First-principles data

## amorphous In-Ga-Zn oxide (In:Ga:Zn = 1:3:2), O atom (bonded to 3 In and 1 Zn; 3.36 Å from the defect) at an O vacancy (charge +2; the missing O was bonded to 1 In, 1 Ga and 1 Zn; nearest metals In at 2.4 Å, Zn at 2.4 Å, Ga at 3.2 Å, Ga at 3.3 Å and In at 3.4 Å)
HSE06 on r²SCAN geometries results
remark: such values missed their lab check; a learned potential made the glass; includes a lasting rearrangement of the glass
¹⁷O quadrupolar coupling constant C_Q: -3.57 MHz